Calculated properties

PET-OMat-S+D3(BJ) (machine-learned potential) gives HfZrCl8 (space group P2, no. 3) an energy of formation of -2.1 eV/atom.
PBEsol predicts that Zr5AlSn3 (space group P63/mcm) has an energy of formation of -0.7 eV/atom.
PET-MAD-S 1.6 (machine-learned potential) predicts that a two-dimensional structure of TiPtS3Te has an energy of formation of -0.8 eV/atom.
SevenNet-0 (machine-learned potential) gives Li4H8O4BrCl3 (space group Pm, no. 6) an energy of formation of -1.4 eV/atom.
MACE-MPA-0 (machine-learned potential) predicts that Mg7ZnS8 (space group P3m1, no. 156) has an energy of formation of -1.4 eV/atom.
r²SCAN predicts that SiO2 (space group P6222, no. 180) (remark: doubtful: it includes the strain energy of another functional's geometry) has an energy of formation of -3.0 eV/atom. As measured, SiO2 (amorphous) has a formation enthalpy of -903.49 kJ/mol (298.15 K).
RPBE predicts that Pb2ZrTiO6 (space group Pmm2, no. 25) (remark: doubtful: it includes the strain energy of another functional's geometry) has an energy of formation of -2.2 eV/atom.
MACE-MPA-0+D3(BJ) (machine-learned potential) predicts that a sheet of BiSbSeTe2 (space group Pm) (1 layer) has an energy of formation of -0.2 eV/atom.
LDA predicts that CoIr3Ga12 (space group Amm2, no. 38) (remark: doubtful: it includes the strain energy of another functional's geometry) has an energy of formation of -0.3 eV/atom.
PET-MAD-S 1.6 (machine-learned potential) predicts that PtPdS4 (space group P2/m, no. 10) (remark: doubtful: it includes the strain energy of another functional's geometry) has an energy of formation of -0.3 eV/atom.
PBEsol predicts that Na2Se2S (space group Cmc21, no. 36) has an energy of formation of -0.6 eV/atom.
MACE-MPA-0 (machine-learned potential) gives InGaAl3P2As3 (space group Cm, no. 8) an energy of formation of -0.4 eV/atom.
LDA gives orthorhombic SiP (remark: doubtful: it includes the strain energy of another functional's geometry) an energy of formation of -0.1 eV/atom. Measurements on SiP (Cmc21) find a formation enthalpy of -61.9 kJ/mol (298 K).
LDA gives Hf4ZrS10 (space group C2/m, no. 12) (remark: doubtful: it includes the strain energy of another functional's geometry) an energy of formation of -1.8 eV/atom.
MACE-MPA-0 (machine-learned potential) predicts that Co3IrGa12 (space group Amm2) has an energy of formation of -0.3 eV/atom.
r²SCAN predicts that Ta2WMoP4 (space group Cm) has an energy of formation of -0.8 eV/atom.
r2SCAN+SOC gives TiNb2N3 (space group Cmcm, no. 63) (remark: doubtful: it includes the strain energy of another functional's geometry) an energy of formation of -1.5 eV/atom.
PET-OMAD-S (machine-learned potential) predicts that HfSiC2 (space group P3m1, no. 156) has an energy of formation of 0.0 eV/atom.
MACE-MPA-0 (machine-learned potential) gives tetragonal FeTe (space group P4/nmm) (remark: doubtful: it includes the strain energy of another functional's geometry) an energy of formation of -0.1 eV/atom.
PBE gives MoReS2Te2 (space group Cm, no. 8) (remark: doubtful: it includes the strain energy of another functional's geometry) an energy of formation of -0.3 eV/atom.
PBE gives SrCaZr2Nb4O16 (space group C2, no. 5) an energy of formation of -3.0 eV/atom.
r²SCAN predicts that Y2Sc2AlInN6 (space group Cm, no. 8) has an energy of formation of -1.5 eV/atom.
LDA gives AlIn2GaN4 (space group Cm, no. 8) (remark: doubtful: it includes the strain energy of another functional's geometry) an energy of formation of -0.8 eV/atom.
r²SCAN predicts that ilmenite CdSnO3 (space group R-3) has an energy of formation of -1.7 eV/atom.